{"formula": "ordered In0.8Al0.1Ga0.1P0.4Sb0.6", "sg": "C2, monoclinic", "xc": "HSE", "remark": "doubtful: it includes the strain energy of another functional's geometry", "energy of mixing from In4AlP2Sb3 and In4GaP2Sb3 in the Imm2 structure [meV/atom]": 0.256}